DFT results

Within PET-OMat-S (machine-learned potential), Sc2Ru3Co (R-3m, rhombohedral) is found to have an enthalpy of formation of -0.35 eV/atom.

TaNbPd (P4/nmm, tetragonal) was studied in DFT (PBEsol), where its enthalpy of formation equals -0.27 eV/atom.